Calculated properties

## Ir2Al3 (Immm)
DFT (r2SCAN) results
theoretical band gap: 0.0 eV

## AlO6Ta2 (P42/mnm, tetragonal)
r2SCAN+rVV10 results
ΔHf: -3.1 eV per atom

## Cu12Ga3Mn (P4/mmm, tetragonal)
DFT (r2SCAN) results
ΔHf: -0.1 eV per atom

## Ag2CdGeSe2Te2 (C2, monoclinic)
DFT (r2SCAN) results
volume: 29 Å3/atom

## BLuSi (P-6m2, hexagonal)
DFT (r2SCAN) results
total magnetic moment per atom: 0.0 Bohr magnetons per atom

## S7Sc5 (C2/m, monoclinic), interstitial magnesium (Mg_i)
DFT (PBEsol) results
remark: sensitive to the k-mesh
E_bind (single Mg interstitial): -0.93 eV
insertion voltage for a single Mg atom: -0.47 V

## GeK2Te4 (P21/c, monoclinic)
hybrid DFT (HSE06) results
theoretical minimum direct energy gap: 1.84 eV

## calcite-type indium borate
r2SCAN, harmonic results
min ω_opt(Γ) (r2SCAN, < 0 if imaginary): 155 cm^-1
highest Γ-point phonon frequency without LO-TO splitting (r2SCAN): 1239 cm^-1
lowest phonon frequency at cell-doubling wave vectors from r2SCAN (negative values denote imaginary modes): 91 cm^-1
r²SCAN minimum phonon frequency (negative if imaginary, otherwise set to 0): 0 cm^-1
max. phonon freq. (r2SCAN): 1389 cm^-1
phonon DOS centroid (r2SCAN): 524 cm^-1